DFT results

r2SCAN ΔSCF on r2SCAN+rVV10 geometries predicts that a surface Ru atom (bonded to 6 Al and 4 Ru; level with the surface's top heavy atom; one of 8 alike) of bare, unpassivated (110) RuAl (remark: its lab check passed, but had no case like this) has a ruthenium 3d5/2 core-electron binding energy shift (ΔCEBE) from the same level in the substrate of -0.13 eV, an initial-state Ru 3d5/2 chemical shift referenced to the substrate signal of 0.00 eV and a Ru 3d5/2 XPS shift due to final-state effects, measured from the substrate's own peak of -0.13 eV.